DFT results

Formula & Symmetry & System & Theory & Remark & Result \\
\hline
K$_3$GeSe$_3$ & C2/m, No. 12 & germanium-site gallium, on 1 of 4 sublattice sites & DFT (r2SCAN) & - & substitution energy E$_{sub}$ 0.2 eV \\
Sc$_2$Ni$_6$B & Fm$\bar{3}$m, No. 225 & - & PET-OMat-S (machine-learned potential) & doubtful: the cell is unstable against strain in DFT & speed of sound (longitudinal, polycrystalline) 5.581 km s⁻¹; aggregate shear-wave velocity V$_S$ 2.439 km s⁻¹; Debye temperature from elastic wave velocities 358.1 K \\
Nb$_2$VSe$_4$ & C2/m, No. 12 & (0 1 0) face, film thickness 6.9 Å & DFT (PBEsol) & not the ground state & magnetic moment per atom 0.4 μ_B/atom \\
CaScAsO & Pmma, No. 51 & neutral arsenic-on-calcium antisite, vs. pure elements, 32 atoms/cell & PET-OMAD-S (machine-learned potential) & - & energy of formation 4.8 eV \\
ZrTi$_3$V$_2$C$_6$ & C2/m, No. 12 & - & TM & - & density of states within about 0.4 eV of the Fermi energy 0.352 states/eV per atom \\
CdPo & F-43m & (110) surface, 11.8 Å film & TASK & - & conduction band minimum below the vacuum level 3.6 eV \\
C2 In1 Si1 Zr4 & P-6m2, hexagonal & - & r2SCAN+D3(BJ)-ATM & - & density of states within about 0.4 eV of the Fermi energy 0.341 states/eV per atom \\
Cd$_2$ZnSe$_3$ & Imm2, No. 44 & selenium-site bromine (next to 2 Cd and 2 Zn), on 1 of 15 sublattice sites & r2SCAN+D4 & - & substitution energy E$_{sub}$ 1.0 eV \\
Bi$_4$Se$_4$ICl$_3$ & Pm, No. 6 & - & DFT (PBEsol) & - & computed band-gap energy 1.3 eV \\
Ti$_2$WAl & Fm$\bar{3}$m, No. 225 & neutral tungsten-on-aluminum antisite, vs. pure elements, 32 atoms/cell & TM & doubtful: it includes the strain energy of another functional's geometry & energy of formation 1.4 eV \\
HgZn$_3$Te$_4$ & Pmm2, No. 25 & tellurium-site bromine (next to 2 Hg and 2 Zn), on 1 of 16 sublattice sites & DFT (PBEsol) & doubtful & substitution energy E$_{sub}$ 0.1 eV \\
CoAl$_3$ & P6$_3$/mmc, No. 194 & (0001) face, film thickness 7.5 Å & DFT (r2SCAN) & - & surface formation energy 1.7 J m-2 \\
Sr$_3$Al$_2$Ge$_4$ & C2/m, No. 12 & (1 1 0) face, film thickness 11.8 Å & optB88-vdW & doubtful: it includes the strain energy of another functional's geometry & surface formation energy 0.8 J m-2 \\
In4GaAsSb4 & Imm2 & (100) surface, 9.0 Å film & DFT (r2SCAN) & - & surface formation energy 0.5 J m-2 \\
Sc2CuAgO4 & C2/m & - & DFT (r2SCAN) & - & calculated density 5.064 g/cc; mean nearest-neighbour distance 1.984 angstrom; cell parameter a 24.39 angstrom; lattice parameter b 3.223 angstrom; c-axis lattice parameter 5.568 angstrom; cell angle beta (conventional cell) 102.8 ° \\
BaTiS$_4$ & C2/c, No. 15 & - & PET-MAD-S 1.6 (machine-learned potential) & - & K$_0$ 34 GPa \\